Computed values

Formula	Method	Remark	Result
cubic PtAl(111) grown on cubic Mg2Ge(111)	r2SCAN+rVV10	-	smallest cross-interface atomic separation 2.57 Å; interface dipole (ID) 1.91 eV
CrB-type TaB(010) grown on fluorite-type RaF2(111)	r2SCAN+rVV10	-	smallest cross-interface atomic separation 2.04 Å; interface dipole (ID) 1.54 eV
trigonal SiO2(10-10) grown on rhombohedral La4Ti3O12(0001)	r2SCAN+rVV10	-	smallest cross-interface atomic separation 1.63 Å
monoclinic TaSe3(10-1) grown on TaN(11-20) [P-62m]	r2SCAN+rVV10	this method missed its lab check	smallest cross-interface atomic separation 3.08 Å; work function of the film minus that of the substrate 0.10 eV
monoclinic NbSe3(001) grown on rhombohedral GeTe(11-20)	r2SCAN+rVV10	-	smallest cross-interface atomic separation 2.69 Å; interface dipole (ID) 0.56 eV